crystal  space group  case  method  result
TiTa2NbCo8  Cm  Hf substituting for Ta (next to 12 Co, 3 Ta and 1 Ti), 1 in 6  r2SCAN  density of states within about 0.4 eV of the Fermi level 1.074 states/eV per atom; spin polarisation near the Fermi level 1.57 %; largest spin moment on one atom 1.544 μB
Ca6TaO8  Fm-3m  Sb replacing Ca (Sb(Ca)), with 16.7% antimony  optB88-vdW  density of states within about 0.4 eV of the Fermi level 0.006 states/eV per atom
Cd7ZnO8  P4/mmm  Sb replacing Cd (Sb(Cd)) (site 3 of 4), substitution level 1/14  SCAN  density of states within about 0.4 eV of the Fermi level 0.056 states/eV per atom
Rh3Ni2  I4/mmm  -  r²SCAN+SOC  density of states within about 0.4 eV of the Fermi level 1.585 states/eV per atom